DFT-r2SCAN gives GaScO3 in P6_3cm a ρ of 4.97 g/cm^3, a formation energy with respect to competing phases of -1 meV per atom and a cohesive energy (E_coh) of 6.05 eV/atom.
DFT-r2SCAN gives Y2Mo3Si4 in P21/c a cell volume per atom of 16.8 A^3/atom.
DFT (HSE06) predicts that perovskite MnVO3 in Pnma has a HSE06 starting-point band gap for G0W0 of 1.52 eV.
DFT-HSE06 predicts that ZnSiAsP in Cc has a theoretical minimum vertical gap between the valence and conduction bands of 1.79 eV.